formula, space group, case, functional, surface energy [J/m2]
Ge2 Pb1 Sn1, P3m1, "(11-20) slab, film 6.7 angstroms in thickness", PBE+D3, 0.62